Simulation summary

| Compound | Symmetry | System | Functional | Remark | Surface energy [J/m2] | experiment |
|---|---|---|---|---|---|---|
| fcc copper | - | (001) face, d_slab = 21.7 Å | PET-OMat-S (machine-learned potential) | - | 1.6 | Cu (Fm-3m): mean surface energy = 1.73 J/m² (at high temperature, in vacuum or inert gas, zero creep) |
| Ag2 Al3 | C2/m | (001) face, d_slab = 5.0 Å | PBE | - | 0.9 | - |
| Ga1 N3 Sc2 | P-3m1 | (10-10) face, d_slab = 10.9 Å | PBE | - | 2.6 | - |
| Ge1 N4 Si2 | P2_1/m | (010) face, d_slab = 6.0 Å | PBE | - | 2.3 | - |
| Hf1 Si4 Ti1 | Amm2 | (010) face, d_slab = 3.6 Å | BLYP | doubtful: it includes the strain energy of another functional's geometry | 1.5 | - |
| Ni1 P3 Si2 | Imm2 | (100) face, d_slab = 10.5 Å | optB86b-vdW | doubtful: it includes the strain energy of another functional's geometry | 1.1 | - |
| Fe2 Ni1 | I4/mmm | (110) face, d_slab = 6.9 Å | PBEsol | - | 2.8 | - |
| TiNbCN | P3m1 | (11-20) surface, 7.4 Å film | vdW-DF-cx | doubtful: it includes the strain energy of another functional's geometry | 3.0 | - |
| orthorhombic-I HfO2 | Pbca | (001) surface, 10.1 Å film | PBEsol | - | 1.8 | - |
| 2H-aluminium phosphide | - | (11-20) face, d_slab = 11.7 Å | PBE | - | 0.8 | - |
| Cu2 Ni1 | I4/mmm | (001) face, d_slab = 10.6 Å | SevenNet-l3i5 (machine-learned potential) | - | 1.5 | - |
| Al1 As4 Ga3 | Cm | (010) face, d_slab = 4.0 Å | LDA | - | 0.7 | - |
| K2PtH4 | I4/mmm | (100) surface, 11.3 Å film | PBEsol | - | 0.2 | - |
| O4 Ti1 V1 | I-4m2 | (100) face, d_slab = 5.7 Å | PBE | - | 0.5 | - |
| B20 nickel monosilicide | - | (001) face, d_slab = 4.5 Å | PBEsol | doubtful: it includes the strain energy of another functional's geometry | 1.3 | - |
| copper(II) oxide | P4_2/mmc | (101) face, d_slab = 5.1 Å | WC | doubtful: it includes the strain energy of another functional's geometry | 0.7 | - |